Calculated properties

SevenNet-0 (machine-learned potential) gives Cs3P2Br4Cl5 (P1, no. 1) a K_0 of 5 GPa.
PET-MAD-S 1.6 (machine-learned potential) predicts that a neutral Ge vacancy defect (v_Ge) in Hf2Ge (I4/mcm, no. 140) (24-atom host supercell, Ge-rich regime) has an E_form of 2.89 eV.
PBEsol predicts that Ga3InAl2As2N4 (P1, no. 1) has a formation energy from the elements of -0.47 eV per atom.
r²SCAN predicts that a NiLaSi2(001) slab (Cmcm, no. 63) (film thickness 4.1 Å) has a density of states within about 0.2 eV of the Fermi energy of 0.632 states/eV per atom.
PBE predicts that Al3Ga2As2Sb2P (Cm, no. 8) has a harmonic average of the effective mass of holes over crystal directions of 0.296 mₑ, a highest zone-center phonon frequency of the computed cell of 407.3 cm⁻¹ and a mixing enthalpy with respect to Cm Ga2Al3As2Sb3 and Cm Ga2Al3As2P3 of 23.40 meV/atom.
PBEsol predicts that a C-for-N substitution (C_N) (5-fold site) in VMg3N3 (Cmcm, no. 63) (1 in every 12 substituted) has an a of 7.702 angstrom, a cell length b of 9.886 angstrom, a c-axis lattice parameter of 4.403 angstrom, an average distance from the dopant atom to the nearest neighboring atom of 1.809 angstrom and a relative change in volume per atom of 1.497 %.
r²SCAN predicts that Mg8Ca3Sr (P3m1, no. 156) (remark: doubtful) has a density of states within about 0.4 eV of the Fermi energy of 0.672 states/eV per atom.
PBE+D3(BJ) predicts that an As-for-Se substitution (As_Se) (6-fold site) in a sheet of Sb2SeTe2 (1 in every 4 substituted) (remark: doubtful) has a WF of 4.79 eV.
r²SCAN gives a neutral Hf antisite on the Ti site (Hf_Ti) (next to 3 N and 3 O) in Ti3Hf3N4O6 (Amm2, no. 38) (supercell of 48 atoms) a computed widest DOS gap near the Fermi level E_F of 2.341 eV and a computed energy gap between occupied and unoccupied states of 2.341 eV.
LDA predicts that a neutral P vacancy defect (v_P) (site 3 of 8) in GaIn3P4 (P3m1, no. 156) (48-atom cell, chemical potentials of the pure elements) (remark: doubtful: it includes the strain energy of another functional's geometry) has an E_form of 3.26 eV.
PBEsol gives a NbTi2N3(001) slab (I4/mmm, no. 139) (film thickness 6.4 Å) a density of states within about 0.2 eV of the Fermi energy of 0.340 states/eV per atom.
HSE06@PBE gives the (010) surface of Zn3S2Se (Imm2) (5.8 Å film) a CBM depth below vacuum of 3.34 eV.
LDA gives TiHfO4 (Pc, no. 7) a computed minimum direct energy gap of 2.932 eV.
PBE gives a neutral N vacancy defect (v_N) in w-AlN (-1.5% biaxial (0001) strain, 36-atom supercell, N-rich conditions) (remark: doubtful) an E_form of 5.78 eV.
rVV10 gives a 2D slab of Sn2S2SeTe (Cm, no. 8) (1-layer) a nearest-neighbor distance averaged over all atoms of 2.707 angstrom, a vertical height h between the lowest and highest atoms of 3.455 angstrom, an a of 3.787 angstrom and a cell length b of 6.810 angstrom.
r2SCAN+D3(BJ) predicts that Bi4Te5Se (R3m, no. 160) has a cell volume per atom of 34.0 Å^3/atom.